r²SCAN gives a neutral silver vacancy (V_Ag) in AgZn2AlTe4 (space group I-42m) (Ag-rich) a formation energy of 0.80 eV.
HSE gives Al15RhGe16O48 (space group P312) a computed Eg of 4.53 eV.
HSE predicts that Ga5As3Te3 (space group Pmm2) has a computed direct gap Eg^dir of 0.43 eV and a bandgap calculated with spin–orbit coupling (SOC) of 0.38 eV.
r²SCAN gives a (001) slab of Y2Ti3O9 (space group Pnma) a surface energy of 1.26 J/m2.
r2SCAN+rVV10 gives a (120) slab of scrutinyite (PbO2) a surface energy of 1.21 J/m2.
r²SCAN predicts that RbIn7 (space group R-3m) has a density of 5.63 g/cm³, an energy above the convex hull of competing phases of 25 meV/atom, an energy of cohesion of 2.34 eV/atom and a DOS(EF) of 0.22 per eV per atom.
GGA-PBEsol gives Nb2Cr2C3 (space group C2/m) an atomic volume of 10.7 Å³ per atom.
r²SCAN gives MgPd2Al (space group P4/mmm) a total magnetic moment per atom of 0.00 μ_B/atom.